We ran MACE-MPA-0 (machine-learned potential) on an O(N) center (site 1 of 2) in BN in P6̄m2 (sublattice concentration 1/24) (remark: doubtful: it includes the strain energy of another functional's geometry) and found that its substitution energy E_sub is -0.92 eV.